First-principles data

otherwise H-passivated Si(110) surface, reaction Ge2H6(g) → Ge2H5* + H* (dissociative adsorption) at two bonded surface atoms (bare Si and bare Si), 1.25 nm² cell / HSE06-D3(BJ)//r²SCAN+rVV10 with a ωB97M-V cluster correction (remark: r2SCAN+rVV10 missed its lab check on barriers) / activation barrier (from the adsorbed state): 0.68 eV / transition-state energy (relative to the separated reactants): 0.08 eV / overall barrier (largest rise from any state to a later one): 0.68 eV